harmonic transition-state theory on RPBE//rev-vdW-DF2 predicts that the conversion of Rh(acac)3 adsorbed on Rh(211) to surface-bound Rh(CH$_3$C(O)CHC(CH$_2$)O)(acac)2 plus one hydrogen adatom (acac: acetylacetonate) has a 200 °C forward rate constant, log10(k/s⁻¹) of -0.4, a 300 °C forward rate constant, log10(k/s⁻¹) of 1.7, a 400 °C forward rate constant, log10(k/s⁻¹) of 3.2, a log10 k$_b$ (s⁻¹ per site, unit coverages) at 300 °C of -0.1 and a log10 of the reaction probability per incident gas molecule at 300 °C of -19.5. r2SCAN predicts that zinc substituting for silicon (Zn$_{Si}$) in disilicon dinitride oxide (Si$_2$N$_2$O) in Cmc2$_1$ (net spin 2 μB at charge 0 and 1 μB at charge -1, in a metastable form at charge -1) has a mass-weighted structural difference ΔQ = (Σ m$_i$ ΔR_i²)^½ between charge states 0 and -1 of 1.29 amu^½ Å and a largest atomic displacement between the 0 and -1 charge states of 0.11 angstrom. r2SCAN+rVV10//rev-vdW-DF2 predicts that the surface reaction SiH$_3$_ads → SiH$_2$_ads + H_ads on single-crystal Mo(321) (remark: not checked against measurements) has a reaction energy with each species adsorbed separately of -0.52 eV. r2SCAN on PBEsol geometries gives S randomly substituted for C in tungsten carbide (WC) in P$\bar{6}$m2 (2.9 per 100 lattice sites, or 6% of the C sites) an estimated relative weight of W states in the Fermi-level PDOS of 99 %, an estimated relative weight of C states in the Fermi-level PDOS of 1 % and an estimated relative weight of S states in the Fermi-level PDOS of 0.0 %.